Compound; Space group; Method; Result
Gd2MoO6; C2/c; r2SCAN+U; "average linear thermal expansion coefficient at 300 K from r2SCAN+U in the full quasi-harmonic approximation 10.2 ×10⁻⁶ K⁻¹; absolute ratio of negative- to positive-Grüneisen mode contributions to thermal expansion at 300 K, calculated with r²SCAN+U 0.00 %"
ScCrTeO6; P-31c; r2SCAN+U; "average linear thermal expansion coefficient at 300 K from r2SCAN+U in the full quasi-harmonic approximation 5.6 ×10⁻⁶ K⁻¹; absolute ratio of negative- to positive-Grüneisen mode contributions to thermal expansion at 300 K, calculated with r²SCAN+U 1 %; r2SCAN+U minimum linear CTE over all directions at 300 K 4.4 ×10⁻⁶ K⁻¹; largest principal coefficient of thermal expansion α_max at 300 K from r2SCAN+U 7.5 ×10⁻⁶ K⁻¹"